fluorinated α-Al2O3(0001), with 10.2 F per nm², reaction Al* + 3 F* → Al vacancy + AlF3(g) at a top Al atom (originally bonded to 3 F and 3 O), in a rebuilt form of the surface, 1.37 nm² cell; RPBE//r2SCAN+rVV10 (remark: not checked against measurements; the starting site has a lower form; the surface has many rebuilt forms, and lower ones may exist); desorption energy of the etch product 2.85 eV